Relaxed structures from a DFT study of Cr at the coincidence interface of Cu(111) with Ti-terminated TiN(111)

They can include metastable forms and reference structures, such as a clean host or a free molecule. Learned potentials proposed many of the starting structures, and made any amorphous part.

A periodic cell (CrCu83N27Ti36, net moment 3 μB), relaxed in r2SCAN with the first 30 atoms held:
147
Lattice="7.5849 4.3791 0 -7.5849 4.3791 0 0 0 24.2582" pbc="T T T"
N 0.834 1.48 19.421
N -1.695 2.94 19.379
N 3.362 2.94 19.379
N -4.223 4.399 19.422
N 0.834 4.399 19.422
N 5.89 4.399 19.422
N -1.695 5.859 19.421
N 3.362 5.859 19.421
N 0.834 7.319 19.379
Ti -2.522 1.507 20.564
Ti 2.535 1.507 20.564
Ti -0.041 2.94 20.564
Ti 5.016 2.94 20.564
Ti -2.522 4.372 20.564
Ti 2.535 4.372 20.564
Ti 0.006 5.886 20.564
Ti 2.488 7.319 20.564
Ti 0.006 8.751 20.564
Cu -0.501 0.865 22.843
Cu -4.088 2.943 22.843
Cu -1.695 2.94 22.771
Cu 0.969 2.943 22.843
Cu 3.362 2.94 22.771
Cu -5.552 5.01 22.843
Cu -0.495 5.01 22.843
Cu 4.561 5.01 22.843
Cu -3.029 5.244 22.843
Cu 2.027 5.244 22.843
Cu -1.56 7.322 22.843
Cu 0.834 7.319 22.771
Cu -6.792 4.391 0.65
Cu -1.736 4.391 0.65
Cu -2.948 2.186 0.651
Cu -0.432 2.239 0.65
Cu 2.109 2.187 0.65
Cu -4.233 4.399 0.656
Cu 0.824 4.399 0.654
Cu 3.322 4.391 0.65
Cu 5.88 4.399 0.655
Cu -2.961 6.619 0.65
Cu -0.419 6.566 0.652
Cu 2.095 6.619 0.651
Cu -1.709 1.479 2.712
Cu 0.814 1.477 2.706
Cu -5.51 3.673 2.714
Cu -2.983 3.663 2.715
Cu -0.453 3.674 2.711
Cu 2.074 3.664 2.712
Cu 4.604 3.673 2.714
Cu -4.239 5.859 2.712
Cu -1.716 5.857 2.707
Cu 0.819 5.857 2.712
Cu 3.342 5.858 2.706
Cu -0.455 8.043 2.713
Cu -0.458 0.748 4.771
Cu -4.254 2.939 4.777
Cu -1.723 2.94 4.769
Cu 0.804 2.938 4.768
Cu 3.332 2.94 4.771
Cu -5.514 5.13 4.772
Cu -2.991 5.129 4.77
Cu -0.459 5.129 4.769
Cu 2.071 5.127 4.769
Cu 4.601 5.132 4.768
Cu -1.725 7.317 4.775
Cu 0.803 7.315 4.768
Cu -2.994 2.218 6.831
Cu -0.468 2.206 6.827
Cu 2.058 2.215 6.831
Cu -6.782 4.39 6.822
Cu -4.263 4.4 6.846
Cu -1.733 4.403 6.82
Cu 0.798 4.399 6.83
Cu 3.338 4.404 6.821
Cu 5.858 4.402 6.839
Cu -3.004 6.587 6.833
Cu -0.471 6.588 6.835
Cu 2.056 6.579 6.833
Cu -1.763 1.495 8.902
Cu 0.781 1.457 8.875
Cu -5.527 3.627 8.897
Cu 4.593 3.649 8.893
Cu -2.982 3.695 8.899
Cu -0.479 3.651 8.875
Cu 2.084 3.703 8.88
Cu -4.311 5.873 8.908
Cu -1.757 5.859 8.885
Cu 0.754 5.855 8.908
Cu 3.325 5.864 8.881
Cu -0.454 8.057 8.891
Cu -0.575 0.806 10.967
Cu -4.142 2.934 10.957
Cr 0.885 2.93 10.989
Cu -5.596 4.989 10.97
Cu 4.502 5.034 10.97
Cu -0.59 5.056 10.968
Cu -3.091 5.224 10.979
Cu 2.009 5.261 10.966
Cu -1.633 7.31 10.952
Cu -1.748 2.935 11.067
Cu 3.351 2.944 11.051
Cu 0.777 7.309 11.061
Ti -2.514 1.499 13.263
Ti 2.531 1.514 13.263
Ti -0.033 2.935 13.298
Ti 5.023 2.935 13.259
Ti -7.562 4.379 13.26
Ti -2.512 4.373 13.265
Ti 2.532 4.361 13.263
Ti 0.021 5.873 13.258
Ti 2.496 7.314 13.259
N -0.843 1.462 14.43
N -3.384 2.936 14.417
N -5.895 4.406 14.419
N -0.843 4.411 14.431
N 4.216 4.403 14.418
N -3.369 5.849 14.419
N 1.689 5.847 14.42
N -0.853 7.316 14.41
N 1.675 2.937 14.452
Ti 0.838 1.472 15.649
Ti -4.217 4.398 15.637
Ti 0.838 4.403 15.648
Ti 5.896 4.396 15.64
Ti -1.688 5.859 15.641
Ti 3.367 5.856 15.638
Ti 0.84 7.317 15.643
Ti -1.693 2.938 15.652
Ti 3.375 2.937 15.652
N -0.006 0.017 16.916
N -2.534 1.477 16.914
N 2.524 1.478 16.915
N -5.062 2.938 16.912
N -0.007 2.938 16.918
N 5.051 2.938 16.916
N -2.535 4.399 16.914
N 2.523 4.398 16.915
N -0.006 5.86 16.916
Ti -0.849 1.474 18.187
Ti -3.384 2.939 18.184
Ti 1.673 2.939 18.186
Ti -5.905 4.402 18.186
Ti -0.849 4.403 18.187
Ti 4.208 4.403 18.186
Ti -3.377 5.853 18.186
Ti 1.68 5.855 18.186
Ti -0.856 7.318 18.184

A periodic cell (CrCu83N27Ti36, net moment 3.2 μB), relaxed in r2SCAN with the first 30 atoms held:
147
Lattice="7.5849 4.3791 0 -7.5849 4.3791 0 0 0 24.2582" pbc="T T T"
N 0.834 1.48 19.421
N -1.695 2.94 19.379
N 3.362 2.94 19.379
N -4.223 4.399 19.422
N 0.834 4.399 19.422
N 5.89 4.399 19.422
N -1.695 5.859 19.421
N 3.362 5.859 19.421
N 0.834 7.319 19.379
Ti -2.522 1.507 20.564
Ti 2.535 1.507 20.564
Ti -0.041 2.94 20.564
Ti 5.016 2.94 20.564
Ti -2.522 4.372 20.564
Ti 2.535 4.372 20.564
Ti 0.006 5.886 20.564
Ti 2.488 7.319 20.564
Ti 0.006 8.751 20.564
Cu -0.501 0.865 22.843
Cu -4.088 2.943 22.843
Cu -1.695 2.94 22.771
Cu 0.969 2.943 22.843
Cu 3.362 2.94 22.771
Cu -5.552 5.01 22.843
Cu -0.495 5.01 22.843
Cu 4.561 5.01 22.843
Cu -3.029 5.244 22.843
Cu 2.027 5.244 22.843
Cu -1.56 7.322 22.843
Cu 0.834 7.319 22.771
Cu -2.932 2.187 0.648
Cu -0.418 2.239 0.649
Cu 2.124 2.186 0.649
Cu -1.72 4.39 0.649
Cu -2.945 6.618 0.65
Cu -0.404 6.566 0.649
Cu -6.777 4.39 0.651
Cu -4.219 4.399 0.654
Cu 0.839 4.399 0.654
Cu 3.336 4.391 0.65
Cu 5.894 4.398 0.653
Cu 2.111 6.618 0.65
Cu -1.682 1.477 2.709
Cu 0.84 1.478 2.703
Cu -5.482 3.673 2.712
Cu -2.956 3.663 2.71
Cu -0.424 3.673 2.71
Cu 2.103 3.663 2.712
Cu 4.631 3.672 2.712
Cu -4.21 5.858 2.711
Cu -1.687 5.855 2.703
Cu 0.847 5.858 2.712
Cu 3.371 5.857 2.704
Cu -0.427 8.041 2.712
Cu -0.419 0.746 4.768
Cu -4.212 2.939 4.769
Cu -1.683 2.938 4.761
Cu 0.845 2.938 4.768
Cu 3.374 2.939 4.772
Cu -5.478 5.131 4.767
Cu -2.948 5.127 4.767
Cu -0.416 5.128 4.767
Cu 2.115 5.128 4.767
Cu 4.64 5.127 4.767
Cu -1.685 7.311 4.768
Cu 0.846 7.318 4.772
Cu -2.943 2.212 6.819
Cu -0.416 2.204 6.818
Cu 2.109 2.217 6.833
Cu -6.734 4.4 6.831
Cu -4.216 4.404 6.826
Cu -1.673 4.397 6.818
Cu 0.862 4.402 6.825
Cu 3.389 4.398 6.834
Cu 5.907 4.385 6.826
Cu -2.946 6.578 6.834
Cu -0.415 6.586 6.83
Cu 2.117 6.586 6.831
Cu -1.697 1.468 8.864
Cu 0.845 1.483 8.89
Cu -5.469 3.645 8.893
Cu 4.655 3.627 8.899
Cu -2.936 3.693 8.864
Cu -0.391 3.651 8.863
Cu 2.146 3.694 8.9
Cu -1.672 5.847 8.891
Cu -4.24 5.868 8.898
Cu 0.838 5.869 8.892
Cu 3.393 5.864 8.892
Cu -0.392 8.054 8.893
Cu -0.448 0.809 10.952
Cu -4.126 2.948 10.961
Cr -1.673 2.938 11.032
Cu 0.988 2.938 10.967
Cu -5.529 5.029 10.963
Cu 4.589 5.009 10.96
Cu -0.429 5.056 10.952
Cu -2.998 5.245 10.96
Cu 2.078 5.238 10.965
Cu -1.554 7.304 10.972
Cu 3.383 2.938 11.061
Cu 0.855 7.317 11.067
Ti -2.519 1.509 13.264
Ti 2.538 1.508 13.265
Ti -0.042 2.935 13.265
Ti 5.016 2.936 13.267
Ti -2.517 4.365 13.264
Ti 2.538 4.365 13.265
Ti 0.006 5.884 13.264
Ti 2.492 7.313 13.264
Ti 0.009 8.748 13.263
N -0.846 1.468 14.429
N -3.389 2.937 14.43
N 1.671 2.937 14.425
N -5.902 4.406 14.42
N -0.846 4.406 14.428
N 4.209 4.403 14.423
N 1.682 5.847 14.421
N -3.375 5.85 14.424
N -0.862 7.317 14.422
Ti 0.837 1.478 15.644
Ti -4.223 4.4 15.642
Ti 0.837 4.398 15.643
Ti 5.89 4.396 15.643
Ti -1.695 5.859 15.644
Ti 3.362 5.855 15.644
Ti 0.835 7.317 15.647
Ti -1.693 2.938 15.655
Ti 3.364 2.938 15.65
N -0.009 0.019 16.913
N -2.537 1.478 16.916
N 2.52 1.478 16.916
N -5.065 2.938 16.913
N -0.008 2.938 16.916
N 5.048 2.938 16.916
N -2.538 4.399 16.916
N 2.519 4.398 16.916
N -0.008 5.858 16.913
Ti -0.85 1.475 18.186
Ti -3.385 2.939 18.185
Ti 1.671 2.939 18.186
Ti -5.906 4.403 18.186
Ti -0.85 4.403 18.186
Ti 4.207 4.403 18.186
Ti -3.378 5.854 18.187
Ti 1.678 5.854 18.186
Ti -0.857 7.318 18.185

A periodic cell (CrCu83N27Ti36, net moment 3.6 μB), relaxed in r2SCAN with the first 30 atoms held:
147
Lattice="7.5849 4.3791 0 -7.5849 4.3791 0 0 0 24.2582" pbc="T T T"
N 0.834 1.48 19.421
N -1.695 2.94 19.379
N 3.362 2.94 19.379
N -4.223 4.399 19.422
N 0.834 4.399 19.422
N 5.89 4.399 19.422
N -1.695 5.859 19.421
N 3.362 5.859 19.421
N 0.834 7.319 19.379
Ti -2.522 1.507 20.564
Ti 2.535 1.507 20.564
Ti -0.041 2.94 20.564
Ti 5.016 2.94 20.564
Ti -2.522 4.372 20.564
Ti 2.535 4.372 20.564
Ti 0.006 5.886 20.564
Ti 2.488 7.319 20.564
Ti 0.006 8.751 20.564
Cu -0.501 0.865 22.843
Cu -4.088 2.943 22.843
Cu -1.695 2.94 22.771
Cu 0.969 2.943 22.843
Cu 3.362 2.94 22.771
Cu -5.552 5.01 22.843
Cu -0.495 5.01 22.843
Cu 4.561 5.01 22.843
Cu -3.029 5.244 22.843
Cu 2.027 5.244 22.843
Cu -1.56 7.322 22.843
Cu 0.834 7.319 22.771
Cu -0.42 2.24 0.649
Cu 2.123 2.187 0.649
Cu -6.779 4.39 0.65
Cu -2.935 2.187 0.651
Cu -4.221 4.4 0.654
Cu -1.722 4.391 0.652
Cu 0.836 4.398 0.654
Cu 3.335 4.391 0.652
Cu 5.894 4.4 0.654
Cu -2.947 6.619 0.651
Cu -0.406 6.566 0.651
Cu 2.109 6.618 0.651
Cu -1.685 1.481 2.712
Cu 0.838 1.478 2.702
Cu -5.486 3.672 2.712
Cu -2.962 3.666 2.712
Cu -0.43 3.673 2.712
Cu 2.1 3.663 2.712
Cu 4.632 3.676 2.711
Cu -4.213 5.86 2.712
Cu -1.69 5.857 2.71
Cu 0.844 5.854 2.711
Cu 3.366 5.857 2.71
Cu -0.429 8.042 2.713
Cu -0.423 0.749 4.765
Cu -4.221 2.941 4.777
Cu -1.696 2.946 4.763
Cu 0.84 2.939 4.765
Cu 3.379 2.946 4.763
Cu -5.479 5.13 4.764
Cu -2.955 5.131 4.776
Cu -0.422 5.125 4.775
Cu 2.107 5.123 4.776
Cu 4.639 5.133 4.776
Cu -1.684 7.32 4.776
Cu 0.842 7.308 4.763
Cu -2.958 2.221 6.835
Cu -0.438 2.216 6.809
Cu 2.123 2.223 6.809
Cu -6.737 4.381 6.808
Cu -4.222 4.405 6.847
Cu -1.688 4.403 6.833
Cu 0.845 4.388 6.847
Cu 3.387 4.403 6.835
Cu 5.91 4.406 6.848
Cu -2.942 6.591 6.833
Cu -0.42 6.584 6.833
Cu 2.105 6.575 6.835
Cu -1.738 1.49 8.908
Cr 0.846 1.479 8.91
Cu -5.456 3.616 8.908
Cu 4.646 3.642 8.906
Cu -2.93 3.689 8.906
Cu -0.432 3.669 8.903
Cu 2.145 3.712 8.909
Cu -4.203 5.87 8.904
Cu -1.682 5.859 8.898
Cu 0.819 5.865 8.906
Cu 3.374 5.859 8.898
Cu -0.415 8.037 8.903
Cu -0.508 0.849 11.004
Cu -4.068 2.925 10.983
Cu 0.979 2.971 11.007
Cu -5.506 4.995 11.001
Cu -0.479 5.03 10.974
Cu 4.561 5.01 10.979
Cu -2.992 5.235 10.976
Cu 2.054 5.259 10.981
Cu -1.565 7.31 10.979
Cu -1.668 2.942 11.062
Cu 3.371 2.925 11.062
Cu 0.837 7.329 11.061
Ti -2.519 1.506 13.266
Ti 2.535 1.511 13.271
Ti -0.042 2.931 13.272
Ti 5.017 2.937 13.264
Ti -2.519 4.365 13.264
Ti 2.538 4.367 13.266
Ti 0.01 5.885 13.263
Ti 2.489 7.314 13.267
Ti 0.015 8.745 13.272
N -0.846 1.465 14.428
N -3.39 2.937 14.423
N 1.666 2.939 14.428
N -5.899 4.406 14.427
N -0.845 4.406 14.421
N 4.212 4.406 14.422
N -3.374 5.847 14.422
N 1.683 5.846 14.423
N -0.861 7.316 14.423
Ti 0.836 1.478 15.646
Ti -1.694 2.938 15.649
Ti 3.364 2.939 15.649
Ti -4.22 4.398 15.641
Ti 0.835 4.398 15.641
Ti 5.891 4.397 15.642
Ti -1.693 5.857 15.641
Ti 3.364 5.857 15.642
Ti 0.836 7.316 15.649
N -0.009 0.018 16.916
N -2.536 1.478 16.915
N 2.521 1.479 16.916
N -5.065 2.938 16.915
N -0.009 2.939 16.916
N 5.048 2.938 16.915
N -2.537 4.398 16.915
N 2.52 4.398 16.915
N -0.008 5.858 16.915
Ti -0.85 1.475 18.187
Ti -3.385 2.939 18.186
Ti 1.671 2.939 18.186
Ti -5.906 4.403 18.186
Ti -0.85 4.403 18.186
Ti 4.207 4.403 18.186
Ti -3.378 5.854 18.186
Ti 1.679 5.854 18.186
Ti -0.857 7.318 18.186

A periodic cell (CrCu83N27Ti36, net moment 3.9 μB), relaxed in r2SCAN with the first 30 atoms held:
147
Lattice="7.5849 4.3791 0 -7.5849 4.3791 0 0 0 24.2582" pbc="T T T"
N 0.834 1.48 19.421
N -1.695 2.94 19.379
N 3.362 2.94 19.379
N -4.223 4.399 19.422
N 0.834 4.399 19.422
N 5.89 4.399 19.422
N -1.695 5.859 19.421
N 3.362 5.859 19.421
N 0.834 7.319 19.379
Ti -2.522 1.507 20.564
Ti 2.535 1.507 20.564
Ti -0.041 2.94 20.564
Ti 5.016 2.94 20.564
Ti -2.522 4.372 20.564
Ti 2.535 4.372 20.564
Ti 0.006 5.886 20.564
Ti 2.488 7.319 20.564
Ti 0.006 8.751 20.564
Cu -0.501 0.865 22.843
Cu -4.088 2.943 22.843
Cu -1.695 2.94 22.771
Cu 0.969 2.943 22.843
Cu 3.362 2.94 22.771
Cu -5.552 5.01 22.843
Cu -0.495 5.01 22.843
Cu 4.561 5.01 22.843
Cu -3.029 5.244 22.843
Cu 2.027 5.244 22.843
Cu -1.56 7.322 22.843
Cu 0.834 7.319 22.771
Cu -2.938 2.183 0.648
Cu -0.423 2.235 0.649
Cu 2.117 2.183 0.649
Cu -1.727 4.387 0.649
Cu -0.41 6.561 0.649
Cu -6.783 4.386 0.65
Cu -4.225 4.395 0.655
Cu 0.833 4.395 0.653
Cu 3.331 4.387 0.651
Cu 5.888 4.395 0.655
Cu -2.952 6.615 0.651
Cu 2.105 6.615 0.651
Cu -1.693 1.471 2.711
Cu 0.829 1.469 2.704
Cu -5.494 3.666 2.715
Cu -2.967 3.657 2.712
Cu -0.437 3.666 2.708
Cu 2.091 3.657 2.712
Cu 4.619 3.666 2.716
Cu -1.7 5.849 2.704
Cu -4.225 5.854 2.711
Cu 0.836 5.851 2.711
Cu 3.362 5.852 2.704
Cu -0.439 8.031 2.71
Cu -0.435 0.727 4.761
Cu -4.226 2.931 4.776
Cu -1.7 2.929 4.764
Cu 0.828 2.928 4.764
Cu 3.354 2.932 4.775
Cu -5.495 5.122 4.774
Cu -2.972 5.122 4.763
Cu -0.435 5.119 4.763
Cu 2.103 5.123 4.762
Cu 4.626 5.122 4.774
Cu -1.702 7.303 4.774
Cu 0.829 7.303 4.773
Cu -2.96 2.207 6.838
Cu -0.438 2.171 6.806
Cu 2.08 2.207 6.838
Cu -6.753 4.375 6.83
Cu -4.236 4.393 6.84
Cu -1.71 4.394 6.809
Cu 0.845 4.397 6.813
Cu 3.369 4.391 6.833
Cu 5.885 4.375 6.838
Cu -2.976 6.574 6.833
Cu -0.44 6.57 6.837
Cu 2.097 6.575 6.833
Cu -1.751 1.443 8.9
Cu 0.846 1.428 8.895
Cu -5.489 3.623 8.906
Cr -0.426 3.622 8.917
Cu 4.626 3.626 8.906
Cu -2.979 3.673 8.902
Cu 2.141 3.67 8.906
Cu 3.349 5.839 8.898
Cu -4.258 5.853 8.905
Cu -1.718 5.864 8.897
Cu 0.807 5.879 8.903
Cu -0.418 8.052 8.903
Cu -0.495 0.857 10.965
Cu -4.113 2.899 10.972
Cu 0.985 2.894 11.002
Cu -5.547 4.988 10.985
Cu -0.525 5.031 11.018
Cu 4.548 5.005 10.984
Cu -3.026 5.209 10.967
Cu 2.009 5.206 10.966
Cu -1.577 7.312 10.974
Cu -1.719 2.922 11.093
Cu 3.375 2.918 11.069
Cu 0.825 7.301 11.071
Ti -2.52 1.502 13.274
Ti 2.538 1.508 13.268
Ti -0.041 2.94 13.265
Ti 5.02 2.935 13.266
Ti -2.515 4.37 13.267
Ti 2.542 4.368 13.264
Ti 0.015 5.889 13.283
Ti 2.491 7.316 13.265
Ti 0.013 8.749 13.261
N -0.843 1.469 14.422
N -3.388 2.938 14.425
N 1.669 2.939 14.425
N -5.9 4.407 14.423
N -0.843 4.408 14.427
N 4.213 4.405 14.425
N -3.372 5.848 14.424
N 1.688 5.848 14.426
N -0.859 7.319 14.426
Ti 0.836 1.479 15.642
Ti -1.691 2.94 15.649
Ti 3.366 2.939 15.649
Ti -4.22 4.399 15.642
Ti 0.837 4.398 15.644
Ti 5.894 4.398 15.643
Ti -1.692 5.858 15.645
Ti 3.365 5.857 15.644
Ti 0.838 7.32 15.651
N -0.007 0.02 16.916
N -2.535 1.479 16.916
N 2.521 1.479 16.915
N -5.064 2.939 16.916
N -0.007 2.939 16.916
N 5.049 2.939 16.916
N -2.536 4.398 16.916
N 2.521 4.398 16.916
N -0.007 5.859 16.916
Ti -0.849 1.475 18.187
Ti -3.385 2.939 18.186
Ti 1.672 2.939 18.186
Ti -5.906 4.403 18.186
Ti -0.849 4.403 18.187
Ti 4.207 4.403 18.187
Ti -3.378 5.854 18.187
Ti 1.679 5.854 18.187
Ti -0.857 7.318 18.186

A periodic cell (CrCu84N27Ti36, net moment 3.1 μB), relaxed in r2SCAN with the first 30 atoms held:
148
Lattice="7.5849 4.3791 0 -7.5849 4.3791 0 0 0 24.2582" pbc="T T T"
N 0.834 1.48 19.421
N -1.695 2.94 19.379
N 3.362 2.94 19.379
N -4.223 4.399 19.422
N 0.834 4.399 19.422
N 5.89 4.399 19.422
N -1.695 5.859 19.421
N 3.362 5.859 19.421
N 0.834 7.319 19.379
Ti -2.522 1.507 20.564
Ti 2.535 1.507 20.564
Ti -0.041 2.94 20.564
Ti 5.016 2.94 20.564
Ti -2.522 4.372 20.564
Ti 2.535 4.372 20.564
Ti 0.006 5.886 20.564
Ti 2.488 7.319 20.564
Ti 0.006 8.751 20.564
Cu -0.501 0.865 22.843
Cu -4.088 2.943 22.843
Cu -1.695 2.94 22.771
Cu 0.969 2.943 22.843
Cu 3.362 2.94 22.771
Cu -5.552 5.01 22.843
Cu -0.495 5.01 22.843
Cu 4.561 5.01 22.843
Cu -3.029 5.244 22.843
Cu 2.027 5.244 22.843
Cu -1.56 7.322 22.843
Cu 0.834 7.319 22.771
Cu -2.925 2.197 0.635
Cu 2.13 2.197 0.639
Cu -0.411 2.251 0.637
Cu -6.773 4.402 0.64
Cu -4.212 4.411 0.641
Cu -1.715 4.402 0.638
Cu 0.844 4.41 0.64
Cu 3.339 4.402 0.638
Cu 5.9 4.409 0.642
Cu -2.941 6.63 0.636
Cu -0.397 6.577 0.635
Cu 2.117 6.632 0.636
Cu -1.671 1.497 2.687
Cu 0.851 1.497 2.687
Cu -5.469 3.697 2.689
Cu -2.942 3.684 2.687
Cu -0.411 3.693 2.686
Cu 2.11 3.684 2.689
Cu 4.637 3.693 2.687
Cu -4.201 5.878 2.691
Cu -1.677 5.878 2.676
Cu 0.858 5.882 2.684
Cu 3.381 5.879 2.678
Cu -0.417 8.064 2.691
Cu -0.404 0.777 4.745
Cu -4.192 2.971 4.732
Cu -1.661 2.964 4.728
Cu 0.86 2.964 4.743
Cu 3.377 2.97 4.737
Cu -5.461 5.161 4.748
Cu -2.932 5.159 4.732
Cu -0.402 5.16 4.724
Cu 2.126 5.163 4.728
Cu 4.65 5.158 4.732
Cu -1.676 7.35 4.727
Cu 0.866 7.356 4.731
Cu -0.398 6.646 6.747
Cu -2.913 2.246 6.773
Cu -0.39 2.245 6.801
Cu 2.132 2.252 6.816
Cu -6.714 4.441 6.807
Cu -4.189 4.432 6.793
Cu -1.651 4.427 6.764
Cu 0.883 4.438 6.771
Cu 3.391 4.443 6.785
Cu 5.915 4.447 6.792
Cu -2.944 6.63 6.768
Cu 2.15 6.636 6.776
Cu -1.667 5.907 8.731
Cu -2.901 3.701 8.819
Cu -0.324 3.739 8.816
Cu 4.652 3.702 8.822
Cu -4.198 5.843 8.849
Cu 0.864 5.937 8.754
Cu 3.442 5.904 8.842
Cu -0.437 8.137 8.839
Cu 0.881 1.535 8.872
Cu -1.658 1.578 8.869
Cu -5.478 3.669 8.878
Cu 2.195 3.738 8.894
Cu -2.698 5.044 10.839
Cu -0.364 5.396 10.777
Cu -1.844 7.239 10.848
Cu -3.274 2.587 11.03
Cu -1.059 3.133 11.031
Cu 3.95 4.572 11.041
Cr 2.066 6.069 10.991
Cu 3.248 2.385 11.077
Cu 1.297 3.757 11.134
Cu -4.899 4.331 11.128
Cu 6.241 5.135 11.111
Cu 0.452 7.779 11.052
Cu 0.885 1.458 11.254
Ti -2.546 4.362 13.248
Ti 0.026 5.857 13.239
Ti -0.009 0.018 13.31
Ti -2.549 1.474 13.284
Ti 2.51 1.473 13.318
Ti -0.003 2.917 13.306
Ti 5.025 2.943 13.255
Ti 2.526 4.4 13.297
Ti 2.51 7.303 13.294
N -3.382 2.934 14.441
N -0.852 4.399 14.407
N 4.207 4.39 14.443
N -3.372 5.845 14.419
N -0.861 7.304 14.413
N -0.858 1.474 14.452
N 1.677 2.934 14.459
N -5.914 4.39 14.459
N 1.671 5.849 14.467
Ti -1.693 5.851 15.63
Ti 0.832 1.474 15.673
Ti -1.697 2.94 15.656
Ti 3.367 2.933 15.662
Ti -4.218 4.392 15.655
Ti 0.827 4.393 15.656
Ti 5.884 4.39 15.653
Ti 3.366 5.853 15.658
Ti 0.825 7.312 15.662
N -0.012 0.013 16.928
N -2.536 1.477 16.924
N 2.521 1.476 16.927
N -5.068 2.937 16.924
N -0.013 2.938 16.928
N 5.049 2.932 16.92
N -2.536 4.398 16.919
N 2.518 4.394 16.924
N -0.014 5.854 16.92
Ti -0.851 1.474 18.191
Ti -3.386 2.938 18.191
Ti 1.671 2.938 18.194
Ti -5.906 4.401 18.194
Ti -0.851 4.403 18.189
Ti 4.207 4.401 18.192
Ti -3.377 5.852 18.188
Ti 1.677 5.853 18.19
Ti -0.859 7.316 18.189

A periodic cell (CrCu84N27Ti36, net moment 3.2 μB), relaxed in r2SCAN with the first 30 atoms held:
148
Lattice="7.5849 4.3791 0 -7.5849 4.3791 0 0 0 24.2582" pbc="T T T"
N 0.834 1.48 19.421
N -1.695 2.94 19.379
N 3.362 2.94 19.379
N -4.223 4.399 19.422
N 0.834 4.399 19.422
N 5.89 4.399 19.422
N -1.695 5.859 19.421
N 3.362 5.859 19.421
N 0.834 7.319 19.379
Ti -2.522 1.507 20.564
Ti 2.535 1.507 20.564
Ti -0.041 2.94 20.564
Ti 5.016 2.94 20.564
Ti -2.522 4.372 20.564
Ti 2.535 4.372 20.564
Ti 0.006 5.886 20.564
Ti 2.488 7.319 20.564
Ti 0.006 8.751 20.564
Cu -0.501 0.865 22.843
Cu -4.088 2.943 22.843
Cu -1.695 2.94 22.771
Cu 0.969 2.943 22.843
Cu 3.362 2.94 22.771
Cu -5.552 5.01 22.843
Cu -0.495 5.01 22.843
Cu 4.561 5.01 22.843
Cu -3.029 5.244 22.843
Cu 2.027 5.244 22.843
Cu -1.56 7.322 22.843
Cu 0.834 7.319 22.771
Cu -2.939 2.186 0.638
Cu -0.426 2.24 0.635
Cu 2.116 2.185 0.636
Cu -6.787 4.388 0.637
Cu -4.228 4.399 0.639
Cu -1.73 4.391 0.638
Cu 0.831 4.399 0.642
Cu 3.328 4.39 0.637
Cu 5.887 4.398 0.643
Cu -2.954 6.62 0.639
Cu -0.411 6.564 0.638
Cu 2.103 6.618 0.638
Cu -1.695 1.478 2.69
Cu 0.824 1.474 2.678
Cu -5.497 3.67 2.687
Cu -2.973 3.667 2.686
Cu -0.441 3.673 2.684
Cu 2.088 3.662 2.686
Cu 4.617 3.675 2.693
Cu -4.227 5.857 2.686
Cu -1.704 5.859 2.685
Cu 0.832 5.857 2.689
Cu 3.357 5.856 2.682
Cu -0.443 8.039 2.692
Cu -0.442 0.739 4.74
Cu -4.231 2.938 4.737
Cu -1.714 2.944 4.724
Cu 0.822 2.933 4.723
Cu 3.354 2.938 4.732
Cu -5.499 5.119 4.73
Cu -2.977 5.133 4.739
Cu -0.446 5.127 4.732
Cu 2.093 5.126 4.731
Cu 4.622 5.132 4.746
Cu -1.71 7.318 4.748
Cu 0.823 7.312 4.736
Cu -0.468 2.214 6.747
Cu -2.971 2.218 6.801
Cu 2.095 2.191 6.759
Cu -6.757 4.386 6.79
Cu -4.239 4.396 6.805
Cu -1.731 4.408 6.774
Cu 0.824 4.394 6.761
Cu 3.365 4.388 6.779
Cu 5.88 4.396 6.821
Cu -2.98 6.585 6.806
Cu -0.441 6.593 6.783
Cu 2.1 6.592 6.779
Cu 0.76 1.535 8.745
Cu 2.094 3.613 8.769
Cu -0.498 3.7 8.764
Cu 3.349 5.803 8.817
Cu -1.673 5.875 8.821
Cu 0.861 5.871 8.783
Cu -1.766 1.492 8.871
Cu 4.632 3.599 8.881
Cu -5.482 3.673 8.894
Cu -3.005 3.669 8.891
Cu -4.244 5.819 8.904
Cu -0.391 8.093 8.873
Cu 0.606 3.044 10.79
Cu 2.135 4.867 10.821
Cu -0.269 5.27 10.83
Cr 1.14 0.667 11.013
Cu 2.894 2.558 11.045
Cu -1.791 3.526 11.024
Cu 1.405 7.037 11.038
Cu -4.186 4.37 11.086
Cu -2.539 5.988 11.082
Cu 3.881 6.499 11.083
Cu -1.158 1.29 11.166
Cu 4.511 4.251 11.171
Cu -0.883 7.642 11.168
Ti -0.016 2.912 13.24
Ti 0.009 0.02 13.31
Ti -2.536 1.485 13.312
Ti 5.048 2.933 13.316
Ti -5.054 2.957 13.288
Ti -2.545 4.401 13.282
Ti 2.551 4.39 13.252
Ti -5.061 5.832 13.285
Ti -0.008 5.882 13.253
N 1.677 2.936 14.41
N -0.844 4.4 14.406
N 1.684 5.854 14.41
N -0.846 1.482 14.452
N -3.374 2.946 14.451
N -5.899 4.393 14.472
N 4.205 4.399 14.453
N -3.379 5.852 14.453
N -0.847 7.31 14.452
Ti 0.838 4.398 15.627
Ti 0.836 1.485 15.657
Ti -1.684 2.944 15.656
Ti 3.359 2.94 15.658
Ti -4.212 4.397 15.669
Ti 5.895 4.397 15.663
Ti -1.685 5.855 15.655
Ti 3.362 5.855 15.653
Ti 0.835 7.305 15.662
N -0.005 0.018 16.925
N -2.535 1.482 16.923
N 2.521 1.481 16.927
N -5.065 2.937 16.926
N -0.005 2.943 16.919
N 5.048 2.936 16.924
N -2.533 4.397 16.927
N 2.517 4.398 16.917
N -0.004 5.853 16.92
Ti -0.849 1.476 18.192
Ti -3.384 2.938 18.193
Ti 1.671 2.94 18.189
Ti -5.906 4.403 18.192
Ti -0.847 4.403 18.187
Ti 4.207 4.402 18.19
Ti -3.377 5.854 18.193
Ti 1.679 5.852 18.189
Ti -0.856 7.317 18.192
